Calculations on rutile TiO2 (space group P42/mnm) with GW (G₀W₀@PBE) yield a calculated bandgap of 3.04 eV. When TiO2 (P42/mnm) is measured, the band gap is 3.1 eV (rutile).
Calculations on MgZnPI (space group Pm, monoclinic) (superlattice with 1/1 periodicity) with SevenNet-l3i5 (machine-learned potential) yield an E_form of -0.56 eV per atom.